Computed values

[Meep, on r2SCAN] intermetallic MgPdBi2 (P4/nmm): image contrast of the mask's dense lines = 93.2 %, mask's best-focus shift between two pitches = 14.7 nm
[Meep, on r2SCAN] ScAl2Ge2 (P-3m1): image contrast of the mask's dense lines = 91.3 %, mask's best-focus shift between two pitches = 14.3 nm